First-principles data

According to r2SCAN, a (311)-oriented surface of cubic strontium tin oxide Sr6SnO8 (space group Fm-3m, #225) has a surface formation energy of 1.12 J m-2.
According to strained cells' levels (r2SCAN, without spin-orbit coupling), monoclinic thallium indium sulfide TlIn5S7 (space group P21/m, #11) has an electron deformation potential of 1.5 eV.